tungsten ditelluride (WTe$_{2}$), free-standing 2D crystal, -1.6% in-plane uniaxial strain perpendicular to the shortest lattice vector by PBEsol => computed band gap 1.25 eV
potassium antimonide (K$_{3}$Sb) in #194, external pressure of 4.5 GPa by GLLB-SC => computed direct band gap 2.835 eV; vs measured: K3Sb (hexagonal, P63/mmc): band gap = 1.1 eV (n-type photocathode)
InAl$_{2}$N$_{3}$ in #36, -1.5% uniaxial strain parallel to [001] by PBEsol => mean atomic volume 11.8 Å3/atom
NiIn$_{2}$ in #164 by PBEsol => DOS within ~0.2 eV of E$_{F}$ 0.601 states/eV per atom, mean Fermi velocity ⟨v$_{F}$⟩ 6.011 10⁵ m/s
Ca$_{2}$SiCO$_{6}$ in #155 by SevenNet-l3i5 (machine-learned potential) => mean atomic volume 13.5 Å3/atom
rock-salt gallium phosphide in #225 by GFN1-xTB (tight binding) => bulk modulus K 80 GPa; vs measured: GaP (zincblende, F-43m): bulk modulus = 90 GPa (300 K)
Cr$_{3}$Ge$_{2}$ in #187 by r²SCAN => DOS within ~0.2 eV of E$_{F}$ 0.621 states/eV per atom, polycrystalline shear modulus in the Voigt-Reuss-Hill approximation 74.68 GPa, VRH Young's modulus 198.3 GPa, elastic constant C$_{11}$ 306.3 GPa, elastic constant C$_{12}$ 176.8 GPa, elastic constant C$_{13}$ 99.63 GPa
titanium nitride (TiN), biaxially strained by -0.75% in the (001) plane by PBEsol => ρ 5.593 g/cm3, avg. NN distance r$_{NN}$ 2.087 Å, shortest center-to-vertex distance in the Ti coordination polyhedron 2.087 Å, d$_{max}$ from Ti to its first coordination shell 2.110 Å, strain component in the direction normal to (001) 0.352 %; vs measured: unstrained TiN (cubic (fcc), Fm-3m): density = 5.4 g/cm³
MnZn3 in P4/mmm, +1.6% biaxial strain in the (001) plane by PBE => DOS within ~0.4 eV of E$_{F}$ 0.421 states/eV per atom, max. atomic spin moment m$_{s}$ 2.881 μB, E(ε) − E(0) 2.218 meV per atom, average in-plane normal stress (+ tensile, − compressive) 1.732 GPa; vs measured: unstrained MnZn3 (α): ordered moment = 2.5 μB (for Mn, neutron diffraction)
PbSi$_{3}$O$_{8}$ in #65 by HSE06 => computed band gap 3.24 eV
Sc$_{2}$SbAsSe$_{3}$Te$_{3}$, free-standing 2D crystal by PBEsol (remark: doubtful) => ionization potential 5.08 eV
TiSnS$_{4}$ in #119 by PBE (remark: without LO-TO splitting) => highest phonon wavenumber at q = 0 (without LO–TO splitting) 359 1/cm
Mn$_{2}$TiSnO$_{6}$ in #146 by PBE+U => max. atomic spin moment m$_{s}$ 4.487 μB
Al2NP in P3m1, -2% biaxial strain in the (0001) plane by LDA => mean atomic volume 14.3 Å3/atom
CuInI$_{3}$Br in #8 by PBE+D3(BJ) (remark: doubtful: the gap is so narrow that the bands may be inverted) => directionally averaged hole effective mass (harmonic mean) 0.938 m₀
Nb4RuAlC2 in P-3m1 by PET-OMAD-S (machine-learned potential) => enthalpy of formation -0.48 eV/atom
rock-salt titanium carbide in #225, +3% biaxial strain in (111), no Poisson relaxation by PBEsol => frequency of the lowest Γ-point optical mode (negative values denote imaginary frequencies) 460.7 1/cm
Ga3AlO6 in R3 by PBE (remark: doubtful: it includes the strain energy of another functional's geometry) => enthalpy of formation -2.07 eV/atom
BaHoVO$_{4}$ in #39 by PBE+U => enthalpy of formation -3.15 eV/atom
GeSi$_{2}$O$_{6}$ in #21, biaxially strained by -0.5% in the (001) plane by PET-OMat-S+D3(BJ) (machine-learned potential) => mean atomic volume 14.6 Å3/atom
InGa3O6 in R3, -2.25% uniaxial strain along [0001], other dimensions held by PBEsol => avg. NN distance r$_{NN}$ 1.945 Å, shortest center-to-vertex distance in the O coordination polyhedron 1.919 Å, d$_{max}$ from O to its first coordination shell 2.259 Å
Y$_{3}$TlZnP$_{4}$ in #215 by HSE06@PBE => computed band gap 1.47 eV
K$_{2}$TiWO$_{6}$ in #123 by PBEsol => enthalpy of formation -2.46 eV/atom
Mg2Cd3Zn3O8 in P3m1, +2.4% uniaxial strain along [0001] by LDA => mean atomic volume 13.1 Å3/atom